{"formula": "SrCdSn₂O₆", "sg": "No. 146", "xc": "r²SCAN", "low-frequency dielectric constant": 18.2}
{"formula": "K₂CdGeS₄", "sg": "No. 5", "xc": "r²SCAN", "low-frequency dielectric constant": 10.2}
{"formula": "ZnAl₄As₄S", "sg": "No. 160", "case": "(0001) in-plane biaxial strain of +1.6%", "xc": "PBEsol", "remark": "doubtful", "low-frequency dielectric constant": 11.7}
{"formula": "Mg₂CdZnSe₄", "sg": "No. 8", "case": "(001) biaxial strain, ε∥ = +1.6%, ε⊥ = 0", "xc": "PBEsol", "low-frequency dielectric constant": 9.2}
{"formula": "MgZnRb₂F₆", "sg": "No. 225", "xc": "PBEsol", "low-frequency dielectric constant": 7.2}
{"formula": "KH3N3C3O3Cl", "sg": "R3m", "xc": "r²SCAN", "low-frequency dielectric constant": 5.5}
{"formula": "Mg2SiO4", "sg": "P-3m1", "case": "+2.4% uniaxial strain along [1-100], other dimensions held", "xc": "PBEsol", "low-frequency dielectric constant": 8.8, "measured": "unstrained Mg2SiO4 (forsterite, Pnma): static permittivity 6.2 (at 1 MHz)"}
{"formula": "In₃GaAl₂P₄As₂", "sg": "No. 8", "xc": "r²SCAN", "low-frequency dielectric constant": 11.9}